Calculations on Rb2PdI2Br4 (space group I4/mmm, #139) with r2SCAN+rVV10 yield an in-plane electron effective mass m*ab of 1.2 m₀ and a me* along c of 0.058 m₀.
Calculations on La6SbAs2S3 (space group C2/m, #12) with r2SCAN+rVV10 yield an interband contribution to ε2 at 0.5 eV of 14, an interband contribution to ε2 at 0.75 eV of 3.9, an interband contribution to ε2 at 1 eV of 1.8, an interband contribution to ε2 at 1.25 eV of 1.0, an interband contribution to ε2 at 1.5 eV of 0.81 and an interband contribution to ε2 at 2 eV of 3.1.
Calculations on La8Co3Ir2 (space group C2/m, #12) with r²SCAN yield a formation energy from the elements of -0.23 eV/atom.
With r²SCAN, we obtain for FeNi2 (space group Cmcm, #63) a reflectivity for light of wavelength 450 nm of 64 %, a reflectivity for light of wavelength 550 nm of 65 %, a reflectivity for light of wavelength 633 nm of 62 % and a reflectivity for light of wavelength 650 nm of 62 %.